Relaxed structures from a DFT study of the reaction C4H9S* + H2 → BuSH + H* at a full inhibitor layer of butanethiol (bound by BuSH → C4H9S* + ½ H2; 6.1 per nm²) on bare Co(0001)

They can include metastable forms and reference structures, such as a clean host or a free molecule. Learned potentials proposed many of the starting structures, and made any amorphous part.

A slab (C36Co112H81S9, net moment 200.5 μB), relaxed in r2SCAN+rVV10 with the first 56 atoms held:
238
Lattice="13.0347 0 0 -6.5174 11.2884 0 0 0 30" pbc="T T F"
Co 3.724 0.537 6
Co 10.242 0.537 6
Co -0.466 1.344 6
Co 6.052 1.344 6
Co 1.862 2.15 6
Co 8.38 2.15 6
Co 4.19 2.957 6
Co 10.707 2.957 6
Co 0 3.763 6
Co 6.517 3.763 6
Co 2.328 4.569 6
Co 8.845 4.569 6
Co -1.862 5.375 6
Co 4.655 5.375 6
Co 0.465 6.182 6
Co 6.983 6.182 6
Co -3.724 6.988 6
Co 2.793 6.988 6
Co -1.397 7.794 6
Co 5.121 7.794 6
Co 0.931 8.601 6
Co 7.448 8.601 6
Co -3.259 9.407 6
Co 3.259 9.407 6
Co -0.931 10.213 6
Co 5.586 10.213 6
Co -5.121 11.02 6
Co 1.397 11.02 6
Co 5.121 0.269 8.001
Co 11.638 0.269 8.001
Co 0.931 1.075 8.001
Co 7.448 1.075 8.001
Co 3.259 1.881 8.001
Co 9.776 1.881 8.001
Co -0.931 2.688 8.001
Co 5.586 2.688 8.001
Co 1.397 3.494 8.001
Co 7.914 3.494 8.001
Co 3.724 4.3 8.001
Co 10.242 4.3 8.001
Co -0.465 5.107 8.001
Co 6.052 5.107 8.001
Co 1.862 5.913 8.001
Co 8.38 5.913 8.001
Co -2.328 6.719 8.001
Co 4.19 6.719 8.001
Co 0 7.526 8.001
Co 6.517 7.526 8.001
Co -4.19 8.332 8.001
Co 2.328 8.332 8.001
Co -1.862 9.138 8.001
Co 4.655 9.138 8.001
Co 0.466 9.945 8.001
Co 6.983 9.945 8.001
Co -3.724 10.751 8.001
Co 2.793 10.751 8.001
Co 10.731 2.952 10.048
Co 6.532 3.768 10.046
Co 8.84 4.585 10.047
Co 5.124 7.801 10.042
Co 3.734 0.548 10.089
Co 10.254 0.531 10.064
Co -0.455 1.341 10.092
Co 6.062 1.35 10.052
Co 1.88 2.15 10.065
Co 8.408 2.166 10.064
Co 4.194 2.975 10.072
Co 0.003 3.771 10.057
Co 2.329 4.576 10.076
Co -1.867 5.388 10.073
Co 4.663 5.383 10.058
Co 0.47 6.192 10.061
Co 6.987 6.197 10.075
Co -3.724 7.002 10.055
Co 2.786 6.999 10.067
Co -1.405 7.81 10.076
Co 0.917 8.602 10.063
Co 7.448 8.606 10.07
Co -3.257 9.403 10.071
Co 3.259 9.412 10.072
Co -0.929 10.232 10.065
Co 5.602 10.203 10.069
Co -5.113 11.023 10.066
Co 1.413 11.016 10.061
Co 7.47 1.08 11.932
Co 10.219 4.288 11.944
Co 5.174 0.292 12.034
Co 11.614 0.255 12.031
Co 1.001 1.073 12.022
Co 3.289 1.915 12.048
Co 9.834 1.882 12.025
Co -0.931 2.696 12.025
Co 5.609 2.685 11.993
Co 1.382 3.473 12.004
Co 7.935 3.498 12.029
Co 3.738 4.318 12.012
Co -0.44 5.104 11.995
Co 6.062 5.061 11.973
Co 1.847 5.92 12.027
Co 8.405 5.935 12.019
Co -2.37 6.733 12.016
Co 4.168 6.719 11.998
Co -0.059 7.506 12.038
Co 6.493 7.53 12.02
Co -4.233 8.35 12.03
Co 2.286 8.324 11.983
Co 4.617 9.094 12.002
Co -1.811 9.215 12.035
Co 0.477 9.922 12.02
Co 7.012 9.989 12.026
Co -3.71 10.76 12.009
Co 2.785 10.766 12.044
S 4.682 1.696 13.81
S 0.418 2.36 13.774
S 3.182 5.729 13.793
S 7.057 6.242 13.768
S -1.078 6.319 13.776
S -3.225 9.272 13.822
S 1.769 9.866 13.836
S 5.643 9.861 13.807
S 8.846 2.595 13.874
H 2.947 0.141 14.911
H 10.836 3.592 14.862
H 5.003 3.792 14.964
H 3.104 7.784 15.043
H 4.034 11.208 15.007
H 7.598 0.521 15.077
H 12.197 0.581 15.144
H 6.425 2.74 15.1
H 2.192 3.328 15.085
C 9.776 3.598 15.131
H 0.729 4.331 15.102
H 9.407 4.625 15.073
H -0.747 8.303 15.09
H -4.943 10.321 15.117
H -0.182 10.559 15.09
C 5.335 2.773 15.18
C 1.107 3.31 15.208
C 3.617 6.834 15.219
H 4.694 7.008 15.157
H 8.779 7.022 15.247
H 0.639 7.192 15.222
C -0.452 7.262 15.241
C -3.853 10.402 15.154
C 0.887 10.742 15.22
C 5.082 10.956 15.193
C 7.69 6.988 15.338
H 7.31 8.014 15.35
H -2.153 6.735 16.433
H 1.063 1.632 16.54
H 9.929 1.945 16.484
C 4.838 2.262 16.518
H -0.416 2.574 16.524
C 0.677 2.658 16.507
C 9.516 2.961 16.486
H 7.63 5.183 16.508
H -0.826 5.599 16.54
H 2.127 5.971 16.5
H 6.143 6.103 16.541
C 3.203 6.176 16.521
C -1.06 6.669 16.498
H 4.639 9.319 16.51
H 6.315 9.82 16.533
C -3.278 9.953 16.487
H -2.188 10.074 16.466
C 5.287 10.201 16.498
H 5.077 1.196 16.609
H 3.745 2.335 16.553
H 8.432 2.841 16.614
H 3.69 5.197 16.602
C 7.234 6.204 16.552
H -3.464 8.881 16.622
H 1.247 9.163 16.625
C 1.411 10.243 16.552
H 2.495 10.39 16.591
H 2.9 0.49 17.583
H 6.534 2.947 17.65
H -1.882 3.848 17.574
H 5.208 4.081 17.617
H 10.523 0.14 17.719
H 12.196 0.647 17.708
H 7.447 0.731 17.667
C 5.442 3.015 17.7
C 1.149 3.426 17.738
H 2.236 3.55 17.696
C 10.068 3.74 17.673
H 0.735 4.44 17.711
H 9.664 4.758 17.66
H 3.029 7.984 17.679
H -0.839 8.414 17.735
H -4.949 10.643 17.656
C -3.855 10.714 17.678
H -0.326 10.797 17.692
C 0.76 10.938 17.743
C 5.034 11.052 17.738
C 7.671 6.881 17.848
C 3.537 7.015 17.751
H 8.762 6.986 17.846
H 4.61 7.239 17.757
H 0.517 7.307 17.812
C -0.578 7.351 17.773
H 7.27 7.902 17.87
C 4.957 2.481 19.042
C 0.756 2.745 19.042
C 9.735 3.065 18.998
C -1.16 6.723 19.033
H -2.252 6.769 19.027
C -3.333 10.184 19.007
C 5.275 10.284 19.031
H 1.17 1.733 19.096
H 10.182 2.069 19.053
H 3.869 2.555 19.127
H -0.33 2.66 19.131
H 8.654 2.942 19.114
H 7.64 5.111 19.101
H 3.646 5.356 19.149
H -0.879 5.669 19.115
H 6.142 6.04 19.138
H 2.071 6.142 19.096
C 7.231 6.125 19.094
C 3.148 6.325 19.053
H -3.606 9.135 19.144
H 4.622 9.41 19.1
H 6.308 9.927 19.089
H -2.242 10.247 19.054
C 1.281 10.424 19.079
H 5.222 1.427 19.16
H 1.101 9.351 19.182
H 2.358 10.587 19.168
H 10.099 3.644 19.85
H 5.396 3.033 19.876
H 1.119 3.302 19.909
H 3.42 6.928 19.922
H -0.811 7.235 19.933
H -3.733 10.748 19.852
H 0.798 10.928 19.919
H 5.093 10.909 19.909
H 7.564 6.626 20.005

A slab (C32Co112H73S8, net moment 201 μB), relaxed in r2SCAN+rVV10 with the first 56 atoms held:
225
Lattice="13.0347 0 0 -6.5174 11.2884 0 0 0 30" pbc="T T F"
Co 3.724 0.537 6
Co 10.242 0.537 6
Co -0.466 1.344 6
Co 6.052 1.344 6
Co 1.862 2.15 6
Co 8.38 2.15 6
Co 4.19 2.957 6
Co 10.707 2.957 6
Co 0 3.763 6
Co 6.517 3.763 6
Co 2.328 4.569 6
Co 8.845 4.569 6
Co -1.862 5.375 6
Co 4.655 5.375 6
Co 0.465 6.182 6
Co 6.983 6.182 6
Co -3.724 6.988 6
Co 2.793 6.988 6
Co -1.397 7.794 6
Co 5.121 7.794 6
Co 0.931 8.601 6
Co 7.448 8.601 6
Co -3.259 9.407 6
Co 3.259 9.407 6
Co -0.931 10.213 6
Co 5.586 10.213 6
Co -5.121 11.02 6
Co 1.397 11.02 6
Co 5.121 0.269 8.001
Co 11.638 0.269 8.001
Co 0.931 1.075 8.001
Co 7.448 1.075 8.001
Co 3.259 1.881 8.001
Co 9.776 1.881 8.001
Co -0.931 2.688 8.001
Co 5.586 2.688 8.001
Co 1.397 3.494 8.001
Co 7.914 3.494 8.001
Co 3.724 4.3 8.001
Co 10.242 4.3 8.001
Co -0.465 5.107 8.001
Co 6.052 5.107 8.001
Co 1.862 5.913 8.001
Co 8.38 5.913 8.001
Co -2.328 6.719 8.001
Co 4.19 6.719 8.001
Co 0 7.526 8.001
Co 6.517 7.526 8.001
Co -4.19 8.332 8.001
Co 2.328 8.332 8.001
Co -1.862 9.138 8.001
Co 4.655 9.138 8.001
Co 0.466 9.945 8.001
Co 6.983 9.945 8.001
Co -3.724 10.751 8.001
Co 2.793 10.751 8.001
Co 10.24 0.544 10.038
Co 10.727 2.957 10.04
Co 8.835 4.587 10.046
Co 5.59 10.208 10.034
Co 3.734 0.54 10.097
Co -0.448 1.352 10.065
Co 6.058 1.351 10.054
Co 1.881 2.15 10.076
Co 8.399 2.175 10.064
Co 4.187 2.966 10.069
Co 0.007 3.775 10.058
Co 6.523 3.776 10.056
Co 2.325 4.569 10.083
Co -1.865 5.389 10.07
Co 4.658 5.384 10.086
Co 0.471 6.192 10.055
Co 6.98 6.192 10.097
Co -3.721 7.001 10.053
Co 2.796 6.995 10.078
Co -1.402 7.81 10.076
Co 5.126 7.781 10.072
Co 0.926 8.601 10.065
Co 7.444 8.585 10.067
Co -3.257 9.399 10.068
Co 3.259 9.412 10.069
Co -0.924 10.229 10.067
Co -5.11 11.02 10.05
Co 1.412 11.018 10.061
Co 11.628 0.252 11.935
Co 7.469 1.08 11.931
Co 10.22 4.288 11.937
Co 6.971 9.949 11.947
Co 5.177 0.286 12.043
Co 0.979 1.033 12.022
Co 9.824 1.884 12.016
Co -0.943 2.702 12.005
Co 5.599 2.686 11.998
Co 1.361 3.442 12.036
Co 7.932 3.498 12.029
Co 3.729 4.306 12.012
Co -0.447 5.104 11.992
Co 6.045 5.068 12.021
Co 1.835 5.917 12.01
Co 8.42 5.953 12.006
Co -2.359 6.741 12.014
Co -0.051 7.511 12.03
Co 2.292 8.332 11.988
Co -4.247 8.35 12.027
Co 4.674 9.137 11.979
Co -1.808 9.218 12.03
Co 0.496 9.934 12.029
Co -3.733 10.752 12.014
Co 2.829 10.767 12.033
Co 3.284 1.901 12.052
Co 4.145 6.714 12.088
Co 6.49 7.516 12.127
H 5.052 7.874 13.07
S 4.664 1.657 13.822
S 0.299 2.213 13.778
S 3.069 5.564 13.812
S 7.202 5.918 13.849
S -1.048 6.339 13.771
S -3.234 9.234 13.808
S 1.877 9.832 13.801
S 8.867 2.596 13.874
H 2.738 0.1 14.847
H 10.887 3.513 14.859
H 7.684 0.493 15.01
H 6.407 2.794 15.046
H 4.915 3.752 14.98
H 9.515 4.639 14.997
H -0.756 8.35 15.044
H 2.094 3.089 15.128
C 9.825 3.596 15.107
H 3.251 7.606 15.084
H 8.223 7.646 15.137
C -3.908 10.344 15.139
C 5.322 2.756 15.173
C 1.007 3.095 15.244
H 0.656 4.128 15.179
C -0.416 7.325 15.207
H 0.675 7.297 15.164
H 6.459 7.847 15.157
H -4.977 10.12 15.189
H 0.012 10.444 15.206
C 1.071 10.714 15.224
C 3.59 6.584 15.271
H 4.68 6.568 15.273
C 7.272 7.123 15.259
H -2.138 10.323 16.347
H -2.072 6.739 16.427
C -3.187 10.016 16.435
H 0.905 1.365 16.51
H 9.829 1.994 16.535
C 4.915 2.211 16.528
H -0.54 2.353 16.535
C 0.555 2.403 16.517
C 9.506 3.042 16.485
H 1.926 5.991 16.502
C 3.021 5.999 16.549
C -0.976 6.738 16.487
C 1.747 10.332 16.524
H 2.812 10.589 16.469
H 5.284 1.185 16.634
H 3.821 2.151 16.581
H 8.416 3.027 16.61
H 3.323 4.948 16.63
H 8 5.597 16.577
H -0.681 5.685 16.566
H 6.266 5.803 16.629
C 7.21 6.356 16.567
H -3.173 8.928 16.575
H 1.696 9.245 16.655
H 2.74 0.472 17.549
H -1.821 3.832 17.541
H 7.707 0.816 17.613
H 6.523 3.158 17.605
C 10.123 3.822 17.639
H 5.036 4.074 17.605
H 9.811 4.871 17.581
C 5.435 3.057 17.687
H 2.155 3.166 17.738
C -0.532 7.49 17.737
H 3.135 7.798 17.732
H 8.317 7.786 17.73
H -0.836 8.54 17.654
H -4.879 10.405 17.702
C -3.817 10.672 17.658
H 0.039 10.788 17.745
C 1.111 11.017 17.729
C 1.061 3.114 17.769
H 0.717 4.155 17.759
C 3.481 6.759 17.79
H 4.575 6.808 17.792
C 7.357 7.262 17.785
H 0.562 7.493 17.793
H 6.585 8.04 17.757
H -2.064 10.516 18.928
C 5.073 2.467 19.043
C 9.726 3.238 18.989
H -2.206 6.873 18.971
C -1.112 6.879 19.006
C -3.127 10.261 18.952
C 1.746 10.584 19.044
H 2.818 10.798 19.047
H 0.975 1.403 19.098
H 10.052 2.198 19.075
H -0.477 2.402 19.123
C 0.613 2.433 19.055
H 3.99 2.354 19.149
H 8.64 3.248 19.114
H -0.786 5.842 19.126
H 1.906 6.074 19.122
C 2.998 6.118 19.084
C 7.268 6.487 19.094
H -3.201 9.182 19.111
H 5.518 1.477 19.167
H 3.367 5.093 19.173
H 8.058 5.734 19.156
H 6.311 5.964 19.176
H 1.624 9.508 19.199
H 10.164 3.797 19.818
H -3.566 10.758 19.819
H 0.988 2.957 19.936
H 5.425 3.097 19.862
H -0.809 7.433 19.897
H 1.3 11.099 19.897
H 3.341 6.675 19.959
H 7.363 7.145 19.96

A slab (C32Co112H73S8, net moment 200.6 μB), relaxed in r2SCAN+rVV10 with the first 56 atoms held:
225
Lattice="13.0347 0 0 -6.5174 11.2884 0 0 0 30" pbc="T T F"
Co 3.724 0.538 6
Co 10.242 0.538 6
Co -0.466 1.344 6
Co 6.052 1.344 6
Co 1.862 2.15 6
Co 8.38 2.15 6
Co 4.19 2.956 6
Co 10.707 2.956 6
Co 0 3.763 6
Co 6.517 3.763 6
Co 2.328 4.569 6
Co 8.845 4.569 6
Co -1.862 5.375 6
Co 4.655 5.375 6
Co 0.466 6.182 6
Co 6.983 6.182 6
Co -3.724 6.988 6
Co 2.793 6.988 6
Co -1.397 7.794 6
Co 5.121 7.794 6
Co 0.931 8.601 6
Co 7.448 8.601 6
Co -3.259 9.407 6
Co 3.259 9.407 6
Co -0.931 10.213 6
Co 5.586 10.213 6
Co -5.121 11.02 6
Co 1.397 11.02 6
Co 5.121 0.269 8.001
Co 11.638 0.269 8.001
Co 0.931 1.075 8.001
Co 7.448 1.075 8.001
Co 3.259 1.881 8.001
Co 9.776 1.881 8.001
Co -0.931 2.688 8.001
Co 5.586 2.688 8.001
Co 1.397 3.494 8.001
Co 7.914 3.494 8.001
Co 3.724 4.3 8.001
Co 10.242 4.3 8.001
Co -0.466 5.107 8.001
Co 6.052 5.107 8.001
Co 1.862 5.913 8.001
Co 8.38 5.913 8.001
Co -2.328 6.719 8.001
Co 4.19 6.719 8.001
Co 0 7.526 8.001
Co 6.517 7.526 8.001
Co -4.19 8.332 8.001
Co 2.328 8.332 8.001
Co -1.862 9.138 8.001
Co 4.655 9.138 8.001
Co 0.466 9.945 8.001
Co 6.983 9.945 8.001
Co -3.724 10.751 8.001
Co 2.793 10.751 8.001
Co 10.251 0.543 10.045
Co -0.007 3.773 10.049
Co 8.841 4.589 10.044
Co 5.598 10.216 10.041
Co 3.737 0.538 10.099
Co 6.058 1.35 10.055
Co -0.444 1.357 10.074
Co 1.885 2.136 10.056
Co 8.404 2.172 10.063
Co 4.192 2.97 10.069
Co 10.73 2.955 10.051
Co 6.525 3.771 10.051
Co 2.329 4.572 10.076
Co -1.862 5.39 10.077
Co 4.659 5.38 10.069
Co 0.474 6.19 10.056
Co 6.981 6.201 10.095
Co -3.72 7.002 10.051
Co 2.791 7 10.073
Co -1.401 7.81 10.07
Co 5.124 7.785 10.062
Co 0.923 8.601 10.067
Co 7.444 8.593 10.073
Co -3.258 9.403 10.067
Co 3.259 9.411 10.066
Co -0.923 10.228 10.066
Co -5.113 11.018 10.066
Co 1.413 11.018 10.061
Co 7.469 1.081 11.929
Co 1.392 3.469 11.938
Co 10.232 4.275 11.945
Co 5.177 0.282 12.042
Co 11.619 0.264 11.954
Co 0.969 1.066 12.046
Co 3.269 1.904 12.048
Co 9.815 1.888 12.017
Co -0.898 2.691 12.049
Co 5.597 2.682 12
Co 7.93 3.507 12.02
Co 3.739 4.31 12.026
Co -0.437 5.088 12.006
Co 6.051 5.072 11.986
Co 1.845 5.924 12.028
Co 8.417 5.944 12.007
Co -2.356 6.736 12.012
Co 4.148 6.697 12.03
Co -0.05 7.507 12.025
Co -4.227 8.345 12.019
Co 2.311 8.333 11.986
Co 4.659 9.121 11.97
Co -1.812 9.219 12.022
Co 0.496 9.931 12.027
Co 6.959 9.95 11.99
Co -3.756 10.764 12.024
Co 2.821 10.771 12.027
Co 6.477 7.534 12.13
H 6.002 8.92 13.034
S 4.653 1.647 13.805
S 3.077 5.56 13.844
S 7.12 6.127 13.79
S -1.045 6.327 13.771
S -3.237 9.271 13.801
S 1.869 9.845 13.799
S -0.09 1.709 13.908
S 8.863 2.634 13.869
H 1.896 2.785 14.811
H 10.893 3.589 14.797
H 2.8 0.094 14.929
H 0.47 3.833 14.929
H 3.322 7.709 14.935
H 7.706 0.515 15.015
H 6.417 2.745 15.035
H 4.922 3.705 15.02
C 0.836 2.813 15.081
C 9.843 3.612 15.1
H 9.489 4.646 15.059
H 4.806 6.738 15.057
H 0.715 7.291 15.112
H -0.731 8.332 15.05
C 5.334 2.704 15.176
C 3.719 6.714 15.154
C -0.375 7.309 15.192
H -4.97 10.153 15.206
C -3.892 10.333 15.178
H 0.024 10.473 15.216
C 1.085 10.736 15.227
H 8.57 7.324 15.258
C 7.523 7.025 15.36
H 6.904 7.926 15.387
H 10.037 1.954 16.439
H -2.133 10.175 16.39
C 4.947 2.118 16.519
C 0.599 2.329 16.501
C 9.629 2.972 16.46
H 7.85 5.204 16.453
H -0.555 5.655 16.54
H 2.178 6.114 16.522
C 3.271 6.194 16.508
H -1.977 6.675 16.467
C -0.88 6.701 16.486
C -3.198 9.924 16.466
C 1.77 10.34 16.518
H 2.834 10.599 16.458
H 5.33 1.094 16.595
H 0.985 1.31 16.605
H 3.855 2.043 16.581
H 8.551 2.861 16.634
H 3.642 5.171 16.637
H 6.233 5.846 16.608
C 7.288 6.137 16.565
H -3.248 8.834 16.577
H 1.719 9.252 16.63
H -0.48 2.261 16.685
H 2.317 3.3 17.369
H 0.859 4.255 17.43
H -1.724 3.892 17.451
H 2.815 0.378 17.626
H 7.725 0.802 17.639
H 6.563 3.03 17.611
C 1.239 3.234 17.551
C 10.239 3.749 17.621
H 5.091 3.97 17.604
H 4.823 7.164 17.647
H 3.328 8.066 17.575
C 5.472 2.947 17.687
H 9.806 4.755 17.654
C 3.734 7.055 17.679
C -0.407 7.45 17.726
H 0.688 7.505 17.722
H -0.764 8.485 17.682
C -3.791 10.579 17.709
C 1.143 11.001 17.741
H 8.763 7.044 17.84
H -4.864 10.361 17.756
H 0.074 10.759 17.77
C 7.688 6.826 17.867
H 7.185 7.799 17.934
H 10.499 2.059 18.952
C 5.09 2.365 19.04
C 0.98 2.756 18.973
C 10.017 3.04 18.95
H 7.852 5.014 19.048
C 3.313 6.458 19.017
H -1.974 6.726 19.04
C -0.883 6.789 19.013
C -3.11 10.104 18.985
H -2.038 10.319 18.961
C 1.804 10.559 19.039
H 2.872 10.791 19.032
H 1.366 1.744 19.124
H 4.003 2.299 19.146
H 8.951 2.876 19.135
H 3.73 5.454 19.146
H -0.496 5.768 19.095
C 7.358 5.988 19.094
H 2.225 6.366 19.082
H -3.226 9.025 19.112
H 5.494 1.358 19.162
H -0.091 2.734 19.188
H 6.282 5.806 19.164
H 1.702 9.48 19.181
H 1.456 3.409 19.708
H 10.417 3.614 19.789
H 5.468 2.98 19.861
H 3.647 7.07 19.857
H -0.558 7.343 19.896
H -3.525 10.593 19.869
H 1.362 11.054 19.906
H 7.675 6.48 20.016
